Simulation summary

ωB97M-V with measured sublimation enthalpies predicts that the overall reaction MoCl4(g) + (4/3) (CH3)3CNH2(g) → Mo(s) + (4/3) CH3C(CH2)CH3(g) + (2/3) N2(g) + 4 HCl(g) (remark: this method missed its lab check) has a ΔHr at 298 K of 1.04 eV.

ωB97M-V with measured sublimation enthalpies predicts that the reaction 1/2 [RuCl4]2(g) + 2 [AlH(CH3)2]2(g) → Ru(s) + 4 Al(CH3)2Cl(g) + 2 H2(g) (remark: this method missed its lab check) has a ΔHr at 298 K of -6.27 eV.